r²SCAN ΔSCF on r²SCAN+rVV10 geometries predicts that an N atom (bonded to 2 H and C, and to Al of the surface) of intact adsorbed aniline on bare amorphous Al2O3 (coverage 0.90 per nm²) (remark: one small patch, and a learned potential made the glass) has a BE(N 1s) relative to E_vac of the surface prior to adsorption (single-line experimental calibration) of 407.24 eV.

ωB97M-V/C-PCM//B3LYP-D4 gives the aqueous cleavage of the Ge-Ge bond of GeH3-GeH3 (a cluster model of germanium) by HF2⁻ with NH4⁺ (explicit solvation by 3 extra waters, 1 molar etchant in preassociated form, direct channel, not via an adduct) (remark: this method missed its lab check; ωB97M-V's barriers for Ge and SiGe are far above those from measured etch rates) an overall free-energy barrier ΔG‡ (25 °C, largest climb from the reactants or any earlier minimum) of 155.1 kJ/mol and a log10 of the reaction rate per bond in 1/s from the Eyring equation at 25 °C with the preassociated etchant complex at 1 M of -14.4.

PBEsol (partly with r²SCAN force constants) + T-matrix and Boltzmann transport gives the point defect Mn_In in ZnInGaO4 (R3m) (modeled as ordered, 1 x 10^20 defects per cm^3 of charge +1 and 3 unpaired spins, ignoring phonon scattering by free carriers, mean over all directions) (remark: the same calculation in r2SCAN missed its lab check on dopants that give free carriers; the defect's scattering is probably a little low; leaves out scattering by the defect's spin or reorientation; the change in the bonds probably reaches beyond the atoms calculated; the real, disordered material conducts heat much less well; probably a little high, from the phonon mesh) a suppression of the phonon thermal conductivity at 300 K of 11 % and an additional thermal resistivity at 300 K of 5.2 m K/kW.

r²SCAN molecular dynamics predicts that the recoil ejection of C from the surface of diamond(111), with one H on each top C atom (C kicked along the outward surface normal with 25.55 eV, bonded by 4 C-C bonds, 1.59 Å beneath the topmost atom, 0.88 nm² supercell, T = 0 K, single trajectory) has an increase in potential energy at t = 2.73 fs of 3.85 eV, an increase in potential energy at t = 5.81 fs of 7.71 eV, an increase in potential energy at t = 8.79 fs of 10.62 eV, an increase in potential energy at t = 13.24 fs of 14.33 eV, an increase in potential energy at t = 18.89 fs of 18.13 eV and an increase in potential energy at t = 27.67 fs of 20.17 eV.